First-principles data

Formula; Symmetry; System; Functional; Remark; Isotropic ⁸⁹Y hyperfine coupling a [MHz]; Axial ⁸⁹Y hyperfine coupling b (A∥ = a + 2b) [MHz]
cubic Y2O3; Ia-3; V_Y-N_O pair, charge 0, spin 1, on the Y site with 6 O at a mean 2.28 Å, about C1 symmetry, nucleus: Y with 6 O at 2.18 to 2.63 Å, 3.42 Å from the atom with the most spin, mean of 2 alike; PBEsol on HSE06 geometries; the isotropic part lacks core polarization; -4.13; -0.63